- Ge3O4 (Pbam), (010) surface, 20.9 Å film: LDA electron affinity 4.14 eV
- ThNAt (P4/nmm), H_i (q = 0) center, 24-atom simulation cell: LDA net μ_spin per cell 1 μB, max. atomic spin moment m_s 0.213 μB
- Pb3Cd4S5Se2 (P1), Sn_Pb center (site 3 of 3), 1 out of 6: PBEsol substitution energy 0.18 eV
- Cu2MoCl6 (R-3): rev-vdW-DF2 density of states within about 0.2 eV of the Fermi energy 0.486 states/eV per atom, electron spin polarization in an energy window around E_F 99.99 %, max. atomic spin moment m_s 1.749 μB
- Ti2Rh2CoCuAl2 (P-4m2), Ge_Al center, 1 out of 8: PBEsol density of states within about 0.4 eV of the Fermi energy 0.624 states/eV per atom, electron spin polarization in an energy window around E_F 14.27 %, net μ_spin per cell 5.154 μB, max. atomic spin moment m_s 1.049 μB
- DyPdBi (F-43m), Cu substituting for Pd, 1 in 8: PET-OMat-S (machine-learned potential) substitution energy 1.44 eV
- Cd2Hg3Zn2Te7 (Cm), neutral Te vacancy (site 2 of 7), 42-atom cell, from the pure elements: r2SCAN energy of formation 1.33 eV
- L12 Pt3Sn, Sb_Sn center, 1 out of 8: rev-vdW-DF2 density of states within about 0.4 eV of the Fermi energy 0.383 states/eV per atom
- InGaSSe (Cm), 2D sheet, 1-layer-thick film: r2SCAN+D3(BJ) mean nearest-neighbor separation 2.424 Å, geometric thickness (center to center of the outermost atoms) 3.151 Å, cell parameter a 3.813 Å, b-axis length 10.41 Å
- Ti8C5 (R-3m): r2SCAN density of states within about 0.4 eV of the Fermi energy 0.473 states/eV per atom
- SrTcO3(100) slab (C2/m), t_film = 12.2 Å: HISS calculated smallest valence-to-conduction band gap at the same k-point 2.222 eV
- WZnAl2 (I-4m2): LDA calculated band gap 0.00 eV
- BiSF(11-20) slab (P63mc), t_film = 8.1 Å: r2SCAN+rVV10 calculated band gap 2.20 eV
- 1T'-tantalum ditelluride (C2/m): MACE-MPA-0 (machine-learned potential) (remark: doubtful: it includes the strain energy of another functional's geometry) E_f -0.40 eV atom⁻¹
- SrPtGa6 (P4/mmm): HSE06 density of states within about 0.4 eV of the Fermi energy 0.240 states/eV per atom
- CsRbPdSe2(100) slab (Imm2), t_film = 3.8 Å: HSE06 calculated smallest valence-to-conduction band gap at the same k-point 1.333 eV
- InAl5N4P2 (Cm), Fe_Al center (site 3 of 5), 1 out of 15: r2SCAN (remark: doubtful: it includes the strain energy of another functional's geometry) substitution energy 1.91 eV
- TiNb5Ge2 (Amm2): r2SCAN average distance from Nb to its 11 nearest neighbors 2.880 Å
- IrCo2Al (P4/mmm), (110) surface, 3.7 Å film: LDA (remark: doubtful: it includes the strain energy of another functional's geometry) surface formation energy 3.28 J/m2
- Zr2Ti3NbN6 (P3m1), Nb_Ti (q = 0) center (site 3 of 3), 48-atom cell, chemical potentials of the pure elements: HSE06 (remark: doubtful: it includes the strain energy of another functional's geometry) energy of formation 1.15 eV
- HfWSi (Pnma): PBEsol density of states within about 0.4 eV of the Fermi energy 0.397 states/eV per atom
- Ag5Se (P-62m): r2SCAN density of states within about 0.2 eV of the Fermi energy 0.186 states/eV per atom
- MgLaIr2Ge2(10-10) slab (P-3m1), t_film = 3.7 Å: PBEsol mean nearest-neighbor separation 2.543 Å, extent of the slab's atomic coordinates along the surface normal 3.788 Å, smallest interatomic separation 2.432 Å
- CuC4N2H4Cl2, Cd_Cu center in a sheet, 1 out of 4: HSE06 (remark: doubtful: two programs disagree under PBEsol) net μ_spin per cell 3 μB, max. atomic spin moment m_s 0.704 μB